DFT results

AcCd2BiO6 in R3, under biaxial strain of -1.2% in the (0001) plane
functional: MACE-MPA-0 (machine-learned potential)
energy relative to the unstrained cell: 2.709 meV/atom
mean in-plane stress, positive in tension: -2.290 GPa